Calculated properties

* 4H-CSi (P6₃mc), fluorine substituting for carbon complexed with a vacancy on the silicon sublattice, 4H polytype, charge -2, spin 1/2, on the hexagonal site of Si and the quasi-cubic site of C, about C1 symmetry, nucleus: C with 4 Si at 1.88 to 1.92 Å, 2.91 Å from the atom with the most spin: HSE06 ¹³C Fermi contact term a 19.4 MHz, b(¹³C) (where A∥ = a + 2b) 3.74 MHz, Voronoi spin population of the atom 0.035 electrons, PAW-sphere s spin population of the atom 0.003 electrons, PAW-sphere p spin population of the atom 0.019 electrons
* C (Fd3̄m), oxygen–vacancy pair, charge -2, spin 1, about Cs symmetry, nucleus: C with 4 C at 1.54 to 1.55 Å, 5.14 Å from the atom with the most spin, mean of 2 alike: DD-PBE0 on HSE06 geometries ¹³C Fermi contact term a 13.5 MHz, b(¹³C) (where A∥ = a + 2b) 1.75 MHz, Voronoi spin population of the atom 0.027 electrons